HSE06 on r²SCAN geometries gives an H atom (neighbours Ga at 1.68 Å (which has 4 O), Ga at 1.86 Å (3 O); nearest O at 2.48 and 2.60 Å) at an O vacancy holding one H (charge 0; as H on metal; the missing O was bonded to 3 Ga; nearest metals Ga at 1.5 Å, Ga at 1.8 Å, Ga at 2.1 Å, Ga at 3.2 Å and Ga at 3.7 Å) in amorphous Ga-Zn oxide (Ga:Zn = 5:1) (remark: a learned potential made the glass; this form is never the stable one in HSE06) a net s spin on the atom (in its PAW sphere) of 0.050 electrons.
HSE06 ΔSCF on r²SCAN geometries gives an In atom (neighbours O at 2.00, 2.03, 2.15 and 2.20 Å; nearest metal Zn at 3.11 Å; 2.33 Å from the defect) at an O vacancy (charge +2; the missing O was bonded to 1 In, 1 Ga and 1 Zn; nearest metals In at 2.3 Å, Zn at 2.4 Å, Ga at 2.8 Å, In at 3.1 Å and Ga at 3.4 Å) in reduced-density amorphous InGaZnO4 (ρ = 5.24 g cm⁻³) (remark: not checked against measurements; a learned potential made the glass; without the cell's charged background, about 0.2 eV higher per unit of positive charge) a core-level In 3d binding-energy shift (relative to its element's mean in the defect-free film) of 1.33 eV.